DFT results

tetragonal ordered AgAl₀.₅Ga₀.₅Se₂ [I4̄, No. 82] by DFT-r2SCAN => directionally averaged hole effective mass (harmonic mean) 0.377 mₑ
(001) rutile HfO₂ surface, 9.6 Å slab by DFT-PBE (remark: doubtful: it includes the strain energy of another functional's geometry) => surface energy γ 1.7 J/m²
hexagonal Re₇B₃ [P6₃mc, No. 186], S dopant on a B site (S_{B}), S doping level: 16.7% by rev-vdW-DF2 => average DOS within approximately ±0.4 eV of the Fermi level 0.575 states/eV per atom
hexagonal NbC [P6₃/mmc, No. 194], neutral O at an interstitial site (Oᵢ), 36-atom supercell by DFT-PBE => average DOS within approximately ±0.4 eV of the Fermi level 0.400 states/eV per atom
(100) rutile VO₂ surface [P4₂/mnm, No. 136], 11.3 Å slab by DFT-PBEsol => mean distance to the closest neighbouring atom 1.839 Å, slab thickness between the outermost nuclei 11.01 Å, smallest interatomic separation 1.738 Å
Na2PtH6 [Fm-3m], (111) surface, 12.5 Å film by DFT-r2SCAN => slab thickness between the outermost nuclei 10.32 Å, smallest interatomic separation 1.635 Å
orthorhombic ordered K₀.₅Na₀.₅LaSn₂O₆ [Pmm2, No. 25] by HSE06@PBE => theoretical band-gap energy 2.8 eV
Ti8C2SeS [C222] by SCAN => enthalpy of formation -0.6 eV atom⁻¹
Ba2NaAgCu2O4 [P-1], neutral Ba vacancy, 30-atom cell by DFT-PBE => net spin magnetization integrated over the cell 2 μ_B, maximum atom-resolved spin moment 0.245 μ_B
NbW2CrP2 [P4mm], (110) surface, 4.5 Å film by DFT-PBE (remark: doubtful) => mean distance to the closest neighbouring atom 2.395 Å, slab thickness between the outermost nuclei 3.180 Å, smallest interatomic separation 2.343 Å
PtPdTe2S2 [Pm], Cl substituting for S (next to 2 Pd and 1 Pt), 1 in 8 by r2SCAN+rVV10 => average DOS within approximately ±0.4 eV of the Fermi level 0.350 states/eV per atom
(010) monoclinic ordered Hf₀.₅Zr₀.₅O₂ surface [Pc, No. 7], 5.3 Å slab by DFT-PBE => ionization energy 7.2 eV
(112̄0) rhombohedral Al₂NP surface [R3m, No. 160], 8.6 Å slab by PET-OMat-S (machine-learned potential) => surface energy γ 0.5 J/m²
trigonal ordered In₀.₅Ga₀.₅S₀.₂₅Se₀.₇₅ [P3m1, No. 156], neutral Li at an interstitial site (Liᵢ), 32-atom supercell by PBE+D3(BJ) => maximum host-atom displacement 0.102 Å
Pb6Sn4SeS3Te6 [C2] by DFT-HSE06 (remark: doubtful: it includes the strain energy of another functional's geometry) => energy of mixing ΔE_mix (reference states: Pb₃Sn₂Se₂Te₃ and Pb₃Sn₂S₂Te₃, both in space group Imm2) 0.459 meV/atom
rhombohedral Zr₂Ta₃ [R3̄m, No. 166], neutral Zr vacancy (V_{Zr}), 35-atom supercell by DFT-PBEsol => average DOS within approximately ±0.4 eV of the Fermi level 1.242 states/eV per atom